Computed values

CsMg$_2$In$_2$Cl$_7$ (No. 155) by r2SCAN+rVV10 shifted to the HSE06 gap → static refractive index n(0) 1.70, clamped-ion dielectric permittivity ε(∞) 2.89, optical constant n at 589 nm 1.75, zero-frequency electronic birefringence Δn(0) 0.002, birefringence Δn at 589 nm 0.006, Abbe value 19
POCl$_2$F (No. 14) by r2SCAN+rVV10 shifted to the HSE06 gap → static refractive index n(0) 1.61, clamped-ion dielectric permittivity ε(∞) 2.58, optical constant n at 589 nm 1.62, zero-frequency electronic birefringence Δn(0) 0.034, birefringence Δn at 589 nm 0.036, Abbe value 57